crystal; space group; system; theory; remark; result
4H-SiC; P63mc; P on Si's site next to a vacancy of Si, 4H polytype, charge 0, spin 3/2, on the hexagonal site of Si and the quasi-cubic site of Si, about Cs symmetry, nucleus: Si with 4 C at 1.83 to 1.92 Å, 4.92 Å from the atom with the most spin, mean of 2 alike; DD-PBE0 on HSE06 geometries; the isotropic part lacks core polarization; "²⁹Si isotropic hyperfine coupling constant 8.47 MHz; anisotropic ²⁹Si hyperfine constant b (A∥ = a + 2b) 0.14 MHz"
Ru(0001) (clean surface); -; "reaction Ru(EtCp)2 → C14H17Ru* + H* (by C-H scission; Ru(EtCp)2 = bis(ethylcyclopentadienyl)ruthenium) at a full inhibitor layer of isopropanol (bound by iPrOH → C3H7O* + ½ H2; 3.8 per nm²), less one molecule per cell,, in-plane cell area 1.57 nm², pressure of the gas 10 Pa"; transition-state theory on r²SCAN+rVV10; "not checked against measurements; a lower path may exist; assumes that the H is carried off; the inhibitors move aside, over an unknown barrier; the top may be a constrained point on the way into the layer; with estimated vibrations"; "log10 of the net rate per site in s⁻¹ at 150 °C, ignoring competing reactions -5.1; log10 of the net rate per site in s⁻¹ at 250 °C, ignoring competing reactions -4.4; log10 of the net rate per site in s⁻¹ at 350 °C, ignoring competing reactions -3.9"
free-standing (001) slab of monoclinic (P21/c) HfO₂ with 6 cation layers; -; 2 O replaced by NH on each surface per 26 Å² cell; HSE06 on r²SCAN+rVV10 geometries; not checked against measurements; "specific surface energy (mean of both faces, relative to the crystal and free NH3 and H2O at 0 K) 2.77 J/m^2; energy with respect to the bulk monoclinic (P21/c) phase and isolated NH₃ and H₂O molecules at 0 K 759.6 meV per cation; E(products) − E(reactants) per O replaced by NH when the bare slab reacts with NH₃ and liberates H₂O 0.952 eV"
single Y atom on freestanding pristine monolayer SnS₂ in the 1T phase; -; -; rev-vdW-DF2 on r²SCAN+rVV10 geometries; "not checked against measurements; a lower path may be missing"; Eb for penetration through the sheet, from the most stable site 3.57 eV
NiAl; Pm-3m; free-standing 0.72 nm thick (100) film, 5 atomic layers, both faces Al-terminated, with 6.1 H atoms/nm² adsorbed in an ordered layer on the top face; PBEsol on rescaled r²SCAN geometries; -; DOS at EF per conductor atom 0.392 states/(eV atom)
amorphous SiO2 with 1.4 free OH per nm²; -; ligand transfer O* + PCl3 → O-PCl2* + Cl*, which hands Cl to a top Si atom (originally bonded to 4 O), 1.45 nm² cell; transition-state theory on RPBE//r²SCAN+rVV10; "not checked against measurements; one patch of a glass that a learned potential made; the site is in a strained three-membered ring; the surface is metastable, as it has a lower form"; "log10 of the rate in s⁻¹ at which a free site reacts over the barrier with the gas at 1 Torr, 150 °C -24.5; log10 of the rate in s⁻¹ at which a free site reacts over the barrier with the gas at 1 Torr, 250 °C -19.7; log10 of the rate in s⁻¹ at which a free site reacts over the barrier with the gas at 1 Torr, 350 °C -16.4"
OH adsorbate on the clean (111) surface of aluminum; -; 0.91 intact molecules per nm²; r²SCAN+rVV10; -; "adsorption-induced work function change -0.44 eV; unsigned net spin moment of the adsorbate by Hirshfeld population analysis 0.00 Bohr magnetons"
GaN (space group P6_3mc) doped with 9.2×10²⁰ cm⁻³ of Ge replacing 2.08% of the Ga atoms; -; neutral dopants arranged periodically, fixed undoped r2SCAN cell, without spin-orbit interaction; TASK on r²SCAN geometries; the same calculation in HSE06 missed its lab check; "computed bandgap shift of the undoped host with the same number of added electrons and a uniform compensating background -0.034 eV; shift of the absorption edge to higher energy in the dopant-free host with the same number of extra electrons in jellium 1.285 eV; m*e,opt of the undoped host at matched carrier density with jellium compensation 0.405 m₀; unscreened Drude plasma energy with the dopants replaced by jellium at the same free-electron density 1.76 eV"
dissociative electron ionisation of an isolated CF₃CH=CF₂ molecule into CF₂CHCF₂⁺, atomic fluorine and 2 outgoing electrons; -; parent molecule: 1,1,3,3,3-pentafluoropropene; CCSD(T)//ωB97X-D3(BJ); -; Eth (thermochemical, 0 K) 12.55 eV
gas-phase electron–BeI₂ collision process yielding the BeI⁺ fragment ion, a neutral I atom and 2 free electrons; -; -; ωB97M-V//ωB97X-D3(BJ); not checked against measurements; Eth (thermochemical, 0 K) 12.13 eV
TiN(100)-supported Au_3 cluster (bare support); -; lowest-lying isomer found, unreacted with the support; RPBE; the same calculation in r2SCAN+rVV10 missed its lab check; "Eb/n relative to isolated adatoms (positive = attractive) -0.02 eV; detachment energy of one atom to an isolated adatom 0.16 eV; excess energy per atom relative to the bulk metal 0.41 eV; mean adsorption energy per atom relative to free atoms (positive = exothermic) 2.04 eV"
amorphous multicomponent oxide with In, Ga and Zn cations in a mole ratio of 2:1:2; -; "Ga atom (bonded to 4 O; 2.56 Å from the defect) at an O vacancy holding two H (charge +2; as one H on metal and a hydroxyl; the missing O was bonded to 3 In and 1 Ga; nearest metals Ga at 1.8 Å, In at 2.3 Å, In at 2.5 Å, In at 2.5 Å and Ga at 3.6 Å)"; LAK on r²SCAN geometries; "such values missed their lab check; a learned potential made the glass"; ⁷¹Ga NMR quadrupolar coupling parameter C_Q -28.0 MHz
gas-phase dissociation ZnEt(SiMe3)⁻ → Zn(SiMe3) + C2H5⁻; -; -; ωB97M-V//ωB97X-D3(BJ); "not checked against measurements; the ion is at best metastable"; energy of dissociation at 0 K 2.71 eV
Pca2₁ HfO₂ with 3.12% Sr on cation sites, compensated by vacancies on 1.56% of O sites; -; (111) thin film under +3% epitaxial strain, equal biaxial, one Hf₃₁SrO₆₃ SQS supercell, single-domain, Cartesian 1 along the longest lattice vector of the polar cell, 3 along +P with fluorite as the zero of polarization; DFT (r2SCAN); not checked against measurements; "elastic stiffness C44 72 GPa; elastic stiffness C55 18 GPa; elastic stiffness C66 83 GPa"
L12 NbRu3; Pm-3m; r2SCAN structure; LAK; -; "ballistic conductance per unit area across the (001) plane 1.51 ×10¹⁵ S/m²; ballistic conductance per unit area across the (110) plane 1.50 ×10¹⁵ S/m²; ballistic conductance per unit area across the (111) plane 1.53 ×10¹⁵ S/m²"
gas-phase dissociative electron attachment e⁻ + GeMe2(NH2)2 → GeMe(NH2)2⁻ + CH3; -; -; ωB97M-V//ωB97X-D3(BJ); not checked against measurements; Eth (thermochemical, 0 K) 1.93 eV